Simulation summary

compound  symmetry  system  measured  theory  remark  result
Y2SnGe  Amm2  3 + 3 superlattice  -  r2SCAN+D3(BJ)  doubtful: it includes the strain energy of another functional's geometry  formation energy -0.95 eV per atom
WNiRh  C2/m, #12  superlattice with 2/2 periodicity  -  r2SCAN meta-GGA  -  density 14.32 g/cm³; mean distance to the nearest neighbour 2.576 Å; lattice constant a 13.92 Å; lattice constant b 2.696 Å; lattice constant c 8.535 Å; β of the conventional cell 90.02 °
Ge2STe  Pm  -  -  LAK  doubtful  refractive index at 589 nm 4.249
SnAu  P6/mmm, #191  superlattice with 1/1 periodicity  SnAu (δ, P63/mmc): density = 11700 kg/m³  r2SCAN meta-GGA  -  density 11.41 g/cm³; mean distance to the nearest neighbour 2.804 Å; lattice constant a 3.076 Å; lattice constant c 5.607 Å; mean distance from Sn to its 8 nearest neighbours 3.008 Å; mean distance from Au to its 8 nearest neighbours 3.008 Å